Computed values

## Ta2FeO6(103) surface in P4_2/mnm, #136
r2SCAN results
γ_surf: 1.2 J/m^2

## Ir8Ni(100) surface in I4/mmm, #139, spin-paired calculation
r2SCAN results
γ_surf: 2.9 J/m^2

## Ga4CaBaO8(100) surface in Imm2, #44
r2SCAN results
γ_surf: 1.2 J/m^2

## Si2H2S3(103) surface in P-42_1c, #114
r²SCAN+rVV10 results
γ_surf: 0.2 J/m^2

## SnIn2ZnO6(111) surface in Ibca, #73
r²SCAN+rVV10 results
γ_surf: 1.2 J/m^2

## Hf4SiC2(131) surface in Cmcm, #63
r²SCAN+rVV10 results
γ_surf: 2.5 J/m^2

## Mo3Ti3B4(012) surface in Amm2, #38
r2SCAN results
γ_surf: 3.4 J/m^2

## MgY2Ge2(201) surface in P4/mbm, #127
PBEsol results
γ_surf: 1.3 J/m^2